NdInVN3 in P21/c | r2SCAN | density ρ: 5.92 g/cc | energy above the lowest-energy combination of other phases: 134 meV/atom | DOS at EF: 0.15 per eV per atom
SnMnCa in #189 | r2SCAN | density ρ: 4.82 g/cc | energy above the lowest-energy combination of other phases: 59 meV/atom | cohesive energy (E_coh): 3.34 eV atom⁻¹ | DOS at EF: 0.06 per eV per atom
Zr6NS8O33F9 in #1 | r2SCAN | density ρ: 2.01 g/cc | energy above the lowest-energy combination of other phases: 62 meV/atom | cohesive energy (E_coh): 5.14 eV atom⁻¹
NiTiB6N6F6 in P312 | r²SCAN+rVV10 | density ρ: 3.04 g/cc | energy above the lowest-energy combination of other phases: 40 meV/atom | cohesive energy (E_coh): 6.16 eV atom⁻¹